DFT results

ZrWSi (100) surface in Pnma, film 10.4 angstroms in thickness | r²SCAN+rVV10 (remark: doubtful: it includes the strain energy of another functional's geometry) | surface energy per unit area: 3.52 J/m2
NbCo₃ (0001) surface in R3̄m, film 20.5 angstroms in thickness | DFT (PBEsol) | surface energy per unit area: 2.88 J/m2
HgZn3S3Te in P3m1, (11-20) surface, 10.0 Å film | r²SCAN+SOC (remark: doubtful: it includes the strain energy of another functional's geometry) | surface energy per unit area: 0.21 J/m2
ZrIn₃ (100) surface in I4/mmm, film 10.6 angstroms in thickness | DFT (PBEsol) | surface energy per unit area: 1.30 J/m2